First-principles data

Formula & Symmetry & Method & Bulk modulus B_0 [GPa] \\
\hline
Lu2PtTe2 & R-3m & r2SCAN+rVV10 & 32 \\
InSb7Sn4 & P3m1 & r2SCAN+rVV10 & 42 \\
LaPtSi2 & Cmcm & r2SCAN meta-GGA & 125 \\
Bi2GeS4 & R-3m & r2SCAN+rVV10 & 40 \\
GaSn3Sb4 & Pm-3m & r2SCAN meta-GGA & 58 \\
Co8GaMn4Sn2Zn & P4/mmm & r2SCAN meta-GGA & 159 \\
ZrTcGe & P-62m & DFT (PBEsol) & 198 \\
B3Ir2 & P63/mmc & r2SCAN meta-GGA & 301 \\
weberite-type La3O7Ta & - & r2SCAN meta-GGA & 131 \\
LiNi8O9 & R-3 & r2SCAN meta-GGA & 200 \\
N3Sc4 & Pm-3m & r2SCAN meta-GGA & 174 \\
kesterite Ag2SnTe4Zn & - & r2SCAN+rVV10 & 47 \\
LiO2 (lithium superoxide) & P4/mbm & r2SCAN meta-GGA & 79 \\
CuNb2Ti & R-3m & r2SCAN meta-GGA & 151 \\
CdMg2O3 & P-3m1 & r2SCAN meta-GGA & 158 \\
BPaRu3 & Pm-3m & r2SCAN meta-GGA & 251 \\